First-principles data

vdW-DF predicts that the (110) surface of Cd<sub>2</sub>V<sub>2</sub>O<sub>7</sub> (cadmium pyrovanadate) (space group C2/m, #12) (thickness t = 11.1 Å) has an IP of 7.23 eV.
GGA-PBEsol predicts that CaPbTe<sub>2</sub>(11-20) (space group R-3m, #166) (thickness t = 4.5 Å) has an IP of 5.05 eV.
PBE0@PBE gives the (110) surface of rock-salt SrS (space group Fm-3m) (8.6 Å film) an IP of 5.30 eV.
rev-vdW-DF2 gives a sheet of Sc<sub>2</sub>Ge<sub>2</sub>S<sub>5</sub> (space group P-3m1, #164) (2-layer-thick film) an IP of 6.19 eV.